Simulation summary

Within rev-vdW-DF2, WMoTe4 (C2/m) (remark: doubtful) is found to have a hole conductivity effective mass (directional harmonic mean) of 1.503 m_e.

Y3BiO4SeS (Amm2, no. 38) was studied in TPSS, where its hole conductivity effective mass (directional harmonic mean) equals 1.259 m_e.

Na4BrF3 (Pm-3m, no. 221) was studied in r2SCAN, where its hole conductivity effective mass (directional harmonic mean) equals 1.674 m_e.

ZnSiN2 (R3m) was studied in PBE, where its hole conductivity effective mass (directional harmonic mean) equals 0.533 m_e, its modulus of rigidity (Hill average) equals 90.38 GPa, its polycrystalline Young's modulus (Hill) equals 229.8 GPa, its elastic modulus C11 equals 313.5 GPa and its elastic modulus C12 equals 109.5 GPa.